DFT results

Task: estimate the HSE06 on r2SCAN geometries result for an O atom (bonded to 1 In, 1 Ga and 2 Zn at 1.88 to 2.29 Å) in amorphous InGaZnO4 generated with a cooling rate of 270 K/ps (quenched, defect-free, sample ID 2) (remark: such values missed their lab check; a learned potential made the glass).
Answer: ¹⁷O quadrupole coupling constant (C_Q) 4.04 MHz